DFT results

1. 1,3-cyclohexadiene on Ru(10-11), 0.93 nm² cell, chd: 1,3-cyclohexadiene: rev-vdW-DF2 work function (2.2 per nm²) 3.80 eV, mean Bader charge per adsorbate (2.2 per nm²) -0.45 e, work function (3.2 per nm²) 3.73 eV, mean Bader charge per adsorbate (3.2 per nm²) -0.50 e
2. fluorinated α-Al2O3(0001), θ(F) = 15.3 nm⁻², ligand transfer F* + AlCl(CH3)2 → Cl* + AlF(CH3)2, which hands Cl to a top Al atom (originally bonded to 3 O and 3 F), cell area 1.37 nm²: transition-state theory on RPBE//r2SCAN+rVV10 (remark: r2SCAN+rVV10 missed its lab check on barriers; a surface atom is also pulled from its site; the products lie above the transition state) log10 of the rate of crossing the barrier in s⁻¹ (from the gas at 1 Torr, per free site, 150 °C) -20.1, log10 of the rate of crossing the barrier in s⁻¹ (from the gas at 1 Torr, per free site, 250 °C) -16.1, log10 of the rate of crossing the barrier in s⁻¹ (from the gas at 1 Torr, per free site, 350 °C) -13.4
3. a-In–Ga–Zn–O with cation ratio In:Ga:Zn = 2:1:1, Ga atom (neighbours O at 1.81, 1.88 and 1.90 Å; nearest metal Zn at 3.14 Å; 1.75 Å from the defect) with the most spin in its sphere at an O vacancy (charge +1; the missing O was bonded to 1 In and 2 Ga; nearest metals Ga at 1.8 Å, In at 2.0 Å, Ga at 2.2 Å, Zn at 3.4 Å and In at 3.6 Å): DFT (r2SCAN) (remark: a learned potential made the glass; this form is never the stable one in HSE06) net s spin on the atom (in its PAW sphere) 0.089 electrons, net p spin on the atom (in its PAW sphere) 0.105 electrons, net d spin on the atom (in its PAW sphere) 0.005 electrons
4. a free-standing (011) film of 5 cation layers cut from non-polar orthorhombic (Pbcn) HfO2, indexed on a 4.9 × 5.7 × 5.2 Å cell, bare: HSE06 on r2SCAN+rVV10 geometries (remark: not checked against measurements; it may have no barrier to the lower form; only metastable) surface energy (mean of both faces) 1.76 J/m², energy relative to the bulk monoclinic (P21/c) phase 897.0 meV per cation, magnitude of the difference between its faces' vacuum levels 0.00 eV
5. β-Si3N4(0001) with surface group densities of 6.0 nm⁻² (OH) and 6.0 nm⁻² (NH), MoO2Br2 adsorbed, 1.50 nm² supercell, gas pressure 10 Pa: transition-state theory on r2SCAN+rVV10 (remark: not checked against measurements; the slab has a lower form) log10 of the equilibrium fractional coverage by the intact molecule, ignoring reactions (250 °C) -6.7
6. monoclinic HfO2(010) between TiN(001) electrodes, Ti atom (bonded to 5 N at 2.05 to 2.16 Å; 2.1 Å from the defect's centre; in the electrode's outer plane) at an O vacancy (2.0 Å into the monoclinic HfO2(010) from the electrode's outer plane) in a stack: PBEsol ΔSCF on r2SCAN geometries (remark: atoms' shifts narrowly missed their lab check; one small model of the interface; the stack has a lower, rebuilt form) core-level Ti 2p3/2 binding energy (from the Fermi level, calibrated to one measured line) 455.26 eV, core-level Ti 2p binding-energy shift (relative to the mean line inside the electrode without the defect) -0.26 eV, initial-state part of the Ti 2p shift (relative to the mean line inside the electrode without the defect) -0.33 eV, final-state (screening) part of the Ti 2p shift (relative to the mean line inside the electrode without the defect) 0.07 eV
7. Gd- and F-doped o-Hf0.5Zr0.5O2 (Pca2₁), Gd on 3.12% of cation sites and F on 1.56% of anion sites, mechanically free, single SQS configuration Zr16Hf15GdO63F, uniform polarization flip, spacer layers turn polar and polar layers turn into spacers: r2SCAN+rVV10 (remark: not checked against measurements) energy of the reversed state relative to the start, with the dopants left in place 15.1 meV per formula unit, spontaneous polarization (half the charge switched along c) 52.4 μC/cm²
8. unmodified TiN (100) surface, ordered monolayer of the phosphonic acid C18H39O3P (R-PO(OH)2 → RPO3* + H2, R = octadecyl), 3.74 molecules per square nanometre, with 1 in the computational cell: rev-vdW-DF2 (remark: not checked against measurements) reaction energy per molecule (from the uncoated surface and the gas, negative if favourable) -4.12 eV, reaction energy per area (from the uncoated surface and the gas, negative if favourable) -15.4 eV/nm², work function of the uncoated surface 3.20 eV
9. Si0.5Ge0.5(100) surface with OH on the Si atom and H on the Ge atom of every dimer, on alternating sides of the dimer row, etch step (*Ge)(*GeH)(*Si)Si(OH) + H2O(g) → (*Ge)(*Si)Si(OH)2 + *GeH2 (H2O breaking the Si-Ge dimer bond), Si site, nearest neighbors before the step: O 1.66 Å, Si 2.36 Å, Ge 2.40 Å, Ge 2.46 Å, bond broken: 2.46 Å, cell area: 1.22 nm²: HSE06-D3(BJ)//r2SCAN+rVV10 (remark: r2SCAN+rVV10 missed its lab check on barriers; one random arrangement of the alloy) activation barrier (from the adsorbed state) 1.40 eV, transition-state energy (relative to the separated reactants) 0.78 eV, reverse barrier 1.68 eV
10. amorphous SiO2 with 4.1 OH per 100 Å² of surface, H2 adsorbed on a full inhibitor layer of trimethoxy(phenyl)silane (bound by SiPh(OMe)3 + H* → SiC8H11O2* + CH4O; 2.1 per nm²), 1.45 nm² supercell, gas pressure 10 Pa: transition-state theory on optB88-vdW//r2SCAN+rVV10 (remark: r2SCAN+rVV10 missed its lab check on layers' densities and losses; one patch of a glass that a learned potential made; the slab has a lower form) log10 of the equilibrium fractional coverage by the intact molecule, ignoring reactions (250 °C) -7.0
11. clean Mo(110), reaction MoO2Cl2 → MoO2Cl* + Cl* at a full inhibitor layer of 2,2,6,6-tetramethyl-3,5-heptanedione (enol) (bound by Hthd → C11H19O2* + ½ H2; 1.3 per nm²), supercell area of 1.54 nm²: optB88-vdW//r2SCAN+rVV10 (remark: not checked against measurements) reaction energy (from the separated reactants to the adsorbed products) -4.95 eV
12. gas-phase ion-pair formation e⁻ + Hf(NEtMe)4 → Hf(NEtMe)3⁺ (rearranged) + NEtMe⁻ + e⁻: r2SCAN-D4//ωB97X-D3(BJ) (remark: not checked against measurements) thermochemical threshold energy at 0 K 8.13 eV
13. a-InGaZnO4, In atom (bonded to 5 O; 3.53 Å from the defect) at an O vacancy holding two H (charge 0; as two H on metals; the missing O was bonded to 2 In and 1 Zn; nearest metals In at 2.0 Å, In at 2.4 Å, Zn at 3.2 Å, Ga at 3.3 Å and Ga at 3.6 Å): DFT (r2SCAN) (remark: not checked against measurements; a learned potential made the glass; with the core hole its sign may differ) initial-state In 1s binding-energy shift (relative to its element's mean in the defect-free film) 0.06 eV, initial-state In 1s binding-energy shift (relative to the same atom without the defect) -0.01 eV
14. a free-standing (110) film of 8 cation layers cut from monoclinic (P21/c) ZrO2, with 2 H2O taken up on each face per 39 Å² cell: LDA on r2SCAN+rVV10 geometries (remark: not checked against measurements) energy relative to the bulk monoclinic (P21/c) phase and free H2O at 0 K 10.6 meV per cation
15. Mo(NH)(CO)* → Mo(NH)* + CO* on the Mo/N-terminated β-Mo2N(001) surface: rev-vdW-DF2 (remark: this method missed its lab check; an earlier saddle may be higher) activation barrier from the adsorbed reactant 0.62 eV
16. layer of adsorbed SiCl on Ni/Si-terminated NiSi(010) (lattice parameters b < a < c), A = 1.16 nm²: rev-vdW-DF2 work function (0.9 per nm²) 5.17 eV, mean Bader charge per adsorbate (0.9 per nm²) 0.10 e, work function (6.9 per nm²) 5.65 eV, mean Bader charge per adsorbate (6.9 per nm²) 0.16 e, work function (7.8 per nm²) 5.50 eV, mean Bader charge per adsorbate (7.8 per nm²) 0.15 e
17. thermal NiAl ALD sequence Ni(CH2CHCH2)2/purge/Al(CH3CH(CH2)CH3)3/purge on Al/Ni-terminated NiAl(110), doses: 10 Pa for 2 s then 100 Pa for 10 s, with 5 s purges: a mean-field microkinetic model on r2SCAN+rVV10//rev-vdW-DF2 (worse than guessing on published processes) (remark: this model missed its lab check; growth from the precursor alone may be false; the model has no sink for the precursor's carbon, so any that stays limits growth; no growth of NiAl, with solid C favoured; that may be false, as this functional puts deposition too far uphill; not yet steady) net Al growth per cycle (100 °C) 0.00 atoms/nm², net Ni growth per cycle (100 °C) 0.0060 atoms/nm², net Al growth per cycle (400 °C) 0.00 atoms/nm², net Ni growth per cycle (400 °C) 0.00 atoms/nm²
18. reaction Ru(Me-amd)(CO)2* → Ru(Me-amd)(CO)* + CO* on Al-terminated RuAl(100), Me-amd: N,N'-dimethylacetamidinate: rev-vdW-DF2 (remark: the saddle has no imaginary mode on a rigid slab; the barrier may be too low, as DFT didn't follow the whole path) Ru-C distance in the transition state (breaking bond) 3.12 Å, net Bader charge on the adsorbate in the transition state -3.77 e, zero-point correction to the forward barrier -0.06 eV
19. hydroxylated wurtzite ZnO(0001) (5.6 bridging OH nm⁻²), reaction O-ZnEt* + H2O → O-Zn(OH)* + C2H6 (co-reactant's ligand exchange; following O-H* + ZnEt2 → O-ZnEt* + C2H6; the grafted Zn is bonded to one O and one OH of the surface), surface supercell of 1.08 nm²: transition-state theory on ωB97M-V//r2SCAN+rVV10 (remark: r2SCAN+rVV10 missed its lab check on barriers; the barrier may be largely the molecule's release from another site; the polar slab has an unscreened field) log10 of the rate of crossing the barrier in s⁻¹ (from the gas at 1 Torr, per free site, 200 °C) 0.1, log10 of the rate of crossing the barrier in s⁻¹ (from the gas at 1 Torr, per free site, 300 °C) 0.2, log10 of the rate of crossing the barrier in s⁻¹ (from the gas at 1 Torr, per free site, 400 °C) 0.2, log10 of the rate constant of crossing the barrier in s⁻¹ (from the adsorbed state, 100 °C) -2.2, log10 of the rate constant of crossing the barrier in s⁻¹ (from the adsorbed state, 200 °C) 0.9, log10 of the rate constant of crossing the barrier in s⁻¹ (from the adsorbed state, 300 °C) 2.9
20. reactant complex of the gas-phase protolysis SiH3N(CH3)2 + HCOOH → SiH2(N(CH3)2)(OCHO) + H2, 2S+1 = 1: r2SCAN-D4//ωB97X-D3(BJ) (remark: not checked against measurements) enthalpy at 298 K relative to the separated reactants -40.9 kJ/mol
21. interstitial H near the interface of amorphous HfO2 on amorphous InGaZnO4, 6.8 Å into the amorphous InGaZnO4 from interface 1, bonded to 1 O at charge +1, bonded to 1 O at charge -1: DFT (r2SCAN) (remark: one site in one model; shallow levels aren't counted) stable charge across the gap of amorphous InGaZnO4 1 e
22. reaction Cu(dmap)2* + H* → Cu(dmap)* + Hdmap* on Al-terminated θ-CuAl2(001), Hdmap: 1-dimethylamino-2-propanol, dmap: 1-dimethylamino-2-propoxide: optB88-vdW//rev-vdW-DF2 (remark: this method puts whole depositions too far uphill) reaction energy (each species adsorbed separately) 0.29 eV
23. Heusler Ni2HfAl (space group Fm-3m), averaged over orientations, single crystal with fully diffuse surfaces: r2SCAN + a Boltzmann size-effect model (remark: not checked against measurements; its bulk resistivity comes from a calculation that missed its lab check) thin-film resistivity at 295 K (5 nm thick) 49.0 μΩ cm, thin-film resistivity at 295 K (10 nm thick) 43.4 μΩ cm, thin-film resistivity at 295 K (20 nm thick) 40.8 μΩ cm, thin-film resistivity at 295 K (50 nm thick) 39.4 μΩ cm
24. amorphous In-Ga-Zn oxide (In:Ga:Zn = 1:2:1), In atom (bonded to 5 O; to 6 O without the defect; 2.87 Å from the defect) at an O vacancy (charge +2; the missing O was bonded to 1 In, 1 Ga and 1 Zn; nearest metals Zn at 2.1 Å, Ga at 2.7 Å, In at 2.9 Å, Zn at 3.4 Å and Ga at 3.5 Å): DFT (r2SCAN) (remark: such values missed their lab check, which had only other elements; a learned potential made the glass; includes a lasting rearrangement of the glass) quadrupole coupling C_Q of ¹¹⁵In 363 MHz, field-gradient asymmetry η 0.40
25. Cl substituting for Mo at the (112)[1-10] symmetric tilt grain boundary in C11b MoSi2, 1.22 solute atoms per nm²: DFT (r2SCAN) shortest Cl-Si distance 2.42 Å, shortest Cl-Mo distance 2.56 Å, expansion normal to the boundary, relative to the clean one 0.10 Å
26. reaction 7/2 [Al(N(CH3)2)3]2(g) + 3 [CuCl]3(g) → Cu9Al4(s) + 3 AlCl3(g) + 21 CH3NCH2(g) + 21/2 H2(g): RPBE//rev-vdW-DF2 (remark: this method missed its lab check, putting depositions too far uphill) electronic reaction energy 16.03 eV, reaction free energy with each gas at 1 bar (200 °C) -8.56 eV, reaction free energy with each gas at 1 bar (300 °C) -12.86 eV, reaction free energy with each gas at 1 bar (400 °C) -17.18 eV
27. interstitial Be impurity in hydrogenated silicon carbonitride dielectric (amorphous SiCN:H, [H] = 39 at.%), total cell charge 0, mean over cells of the lowest-energy site: DFT (r2SCAN) (remark: not checked against measurements; the glass is a bond-switching model) solution energy (against bulk Be) -0.21 eV, solution energy (against a free Be atom) -4.01 eV
28. Pt (space group Fm-3m), suspended (111)-oriented film, 1.13 nm in thickness,, 5 monolayers, 300 K, transport along [10-1]: DFT-PBEsol (remark: not checked against measurements) ballistic conductance per width (Fermi level shifted by -0.2 eV) 27.6 G₀/nm, ballistic conductance per width (Fermi level shifted by -0.1 eV) 29.2 G₀/nm, ballistic conductance per width (Fermi level shifted by +0.1 eV) 23.2 G₀/nm, ballistic conductance per width (Fermi level shifted by +0.2 eV) 19.9 G₀/nm
29. SiH2(OH) + H channel of gas-phase SiH3(OH) dissociation: PBE0-D3(BJ)//ωB97X-D3(BJ) (remark: not checked against measurements) bond dissociation energy at 0 K 3.72 eV
30. gas-phase dissociative ionization e⁻ + Se(vinyl)Cl → SeCl⁺ + C2H3 + 2 e⁻: CCSD(T)//ωB97X-D3(BJ) (remark: not checked against measurements) thermochemical threshold energy at 0 K 12.36 eV
31. freestanding Hf0.5Zr0.5O2 membrane with (001) faces and 8 cation layers, derived from the polar oIII polymorph (Pca2_1), adsorbed OH⁻/H⁺ pairs at 1 per 26 Å² (anion on the positive face, cation on the negative), alternately stacked Hf and Zr planes, polar direction parallel to c: LDA on r2SCAN+rVV10 geometries (remark: not checked against measurements; sensitive to the arrangement of H) vacuum level at the polarization's positive face minus that at its negative face 0.27 eV
32. a-In–Ga–Zn–O with cation ratio In:Ga:Zn = 1:3:2, O atom (neighbours Ga at 1.89 Å (which has 4 O), Ga at 2.08 Å (5 O), Zn at 2.09 Å (4 O), Zn at 2.12 Å (5 O)), pristine, quenched model 3, 1 eV broadening, energies calibrated against the measured ZnO peak: LAK with a full core hole on r2SCAN geometries (remark: not checked against measurements; a learned potential made the glass) peak cross-section of the O K-edge absorption (1st of 3 peaks) 1.11 Mb, peak cross-section of the O K-edge absorption (2nd of 3 peaks) 1.05 Mb, peak cross-section of the O K-edge absorption (3rd of 3 peaks) 0.62 Mb